1. CdSe (No. 136), (110)-oriented surface, film 7.9 angstroms in thickness: DFT (PBEsol) E_vac − E_VBM 5.95 eV [lab value: CdSe (phase not stated): ionisation energy = 6.62 eV (single crystal, (110) face, 1x1 surface)]
2. PoSbBr (P3m1), sheet, 2 layers: TPSS (remark: doubtful) E_vac − E_VBM 6.33 eV
3. BeCd3Te4 (No. 121), (100)-oriented surface, film 9.4 angstroms in thickness: WC E_vac − E_VBM 5.29 eV
4. Cs2CdAsH (No. 11), (100)-oriented surface, film 21.7 angstroms in thickness: DFT (PBEsol) E_vac − E_VBM 2.27 eV